When the MgGeO3 (001) surface (C2/m, No. 12) (18.7 Å thick film) is calculated with MACE-MPA-0 (machine-learned potential), the E_surf is 0.64 J m-2.

We ran r²SCAN on the neutral N interstitial (N_i) in Os (P63/mmc, No. 194) (36-atom simulation cell, +1.5% equibiaxial strain parallel to (0001)) and found that its DOS near E_F (about ±0.4 eV) is 0.552 states/eV per atom.

We ran PBEsol on the SrLaGaO4 (100) surface (I4mm, No. 107) (5.8 Å thick film) and found that its E_surf is 1.23 J m-2.

When an In dopant on a Si site (In_Si) (site 2 of 2) in 4H-SiC (P63mc, No. 186) (sublattice concentration 1/16) is calculated with PBE, the ΔE_sub is 4.43 eV.

We ran r²SCAN on the (010) surface of TiSiN2O (Cc) (11.6 Å film) and found that its electron affinity (EA) is 3.16 eV.

When MgHgZn3S5 (R3m) is calculated with PBEsol (remark: without LO-TO splitting), the maximum zone-center phonon frequency (no LO-TO splitting) is 389 cm^-1.

When Pt2GeSi (Cm) is calculated with LDA, the DOS near E_F (about ±0.4 eV) is 0.255 states/eV per atom.

We ran PBE0 on GaAlN2 (P3m1) and found that its calculated largest E_g near the Fermi energy is 4.692 eV and its calculated energy separation between the highest filled and lowest empty states is 4.692 eV.

When the HfTiSi4 (110) surface (F222, No. 22) (4.2 Å thick film) is calculated with PBE (remark: doubtful: it includes the strain energy of another functional's geometry), the E_surf is 1.95 J m-2.

We ran revTPSS on the In2TeS (110) surface (Pmn21, No. 31) (7.8 Å thick film) and found that its calculated band gap E_g is 0.87 eV.

When an isolated sheet of CuSe (P4/nmm, No. 129) (thickness of 4 layers) is calculated with LDA, the electron work function is 5.73 eV.

We ran PBEsol on a neutral Si vacancy (V_Si) in fluorite-type CoSi2 (24 atoms per supercell) and found that its DOS near E_F (about ±0.4 eV) is 0.439 states/eV per atom.

We ran HSE06@PBE on AgTlTe (Pnma, No. 62) and found that its calculated min. direct gap is 1.201 eV.

We ran SevenNet-0 (machine-learned potential) on TaNbTe8 (P422, No. 89) and found that its highest Gamma-point phonon wavenumber of the calculated cell is 120.6 cm^-1.

When Al substituting for Si in GeSiO4 (Cmmm) (1 in 4) is calculated with PW91 (remark: doubtful: it includes the strain energy of another functional's geometry), the ΔE_sub is 0.70 eV.

We ran SevenNet-l3i5 (machine-learned potential) on the neutral H interstitial (H_i) in Si2GeO6 (C2, No. 5) (36 atoms per supercell, pure elements as reference) and found that its energy of formation is 1.35 eV.

When a (101)-oriented slab of PtS (ca. 9 Å thick, outermost sulfur exchanged for oxygen) is calculated with PBEsol, the electron affinity (EA) is 5.05 eV.

We ran SevenNet-0 (machine-learned potential) on Mg4Sn2SiGeN8 (P1, No. 1) and found that its polycrystalline shear wave velocity is 3.964 km/s and its Debye temperature (elastic) is 561.3 K.

When an isolated sheet of Ga2TeSe (P3m1, No. 156) (1L) is calculated with PBE+D3(BJ) (remark: doubtful), the ionization energy is 5.44 eV.

When a neutral Si-on-Ti antisite in TiSiO4 (Cmmm) (under -2% of biaxial strain in the (001) plane (on the ordered crystal's own axes), 24-atom cell, from the pure elements) is calculated with PBE, the energy of formation is 1.39 eV.

We ran PBE on a neutral Si interstitial in GeSiN2O (Cm) (30-atom cell, from the pure elements) and found that its energy of formation is 3.34 eV.

We ran PBEsol on the TiZrN2 (110) surface (P4/mmm, No. 123) (11.0 Å thick film) and found that its DOS near E_F (about ±0.2 eV) is 0.432 states/eV per atom.

When BaCaLi2Zn2 (Amm2, No. 38) is calculated with PBE, the ΔE_f is -0.10 eV per atom.

We ran PBE on the (11-20) surface of PbCdSeTe (R3m) (4.4 Å film) and found that its ionization energy is 5.23 eV.